Compound, Symmetry, System, Functional, Result
LiCoOSe, "R3m, no. 160", pressure: 4.5 GPa, PET-OMat-S (machine-learned potential), cell volume per atom 11.9 Å3/atom
InHgB₂C₂, "P3̄m1, no. 164", -, rVV10, cell volume per atom 13.3 Å3/atom
antiperovskite Ti3InC, Pm-3m, -, PBEsol, cell volume per atom 14.8 Å3/atom
BaNi₂As₂, "C2/m, no. 12", -1.2% isotropic strain within the (001) plane, PBEsol, "near-Fermi-level density of states (DOS, window half-width ≈ 0.2 eV) 0.689 states/eV per atom; E_strain 2.542 meV atom⁻¹; mean in-plane stress (negative in compression) -1.666 GPa"